Simulation summary

Formula & System & Theory & Remark & Franck–Condon (vertical) charge transition level, -1 → -2, above the In$_{0.5}$Ga$_{0.5}$As valence band edge [eV] & Structural relaxation energy after vertical charging, q = -1 to q = -2 [eV] & Franck–Condon (vertical) charge transition level, -2 → -1, above the In$_{0.5}$Ga$_{0.5}$As valence band edge [eV] & Structural relaxation energy after vertical charging, q = -2 to q = -1 [eV] & Offset ΔQ of the potential energy minima in the configuration coordinate diagram, -1/-2 [amu^½ Å] \\
\hline
Ga_As near the Al$_{2}$O$_{3}$/cation-terminated In$_{0.5}$Ga$_{0.5}$As(001) interface & 2.6 Å from interface 1 toward the In$_{0.5}$Ga$_{0.5}$As bulk, top cation-terminated (001) In$_{0.5}$Ga$_{0.5}$As/Al$_{2}$O$_{3}$ boundary, bonds to 2 Ga + 2 In & HSE06 & one site in one model; one charge is only metastable; includes a wider rearrangement of the stack; this method missed its lab check & 1.34 & 0.39 & 0.61 & 0.34 & 4.4 \\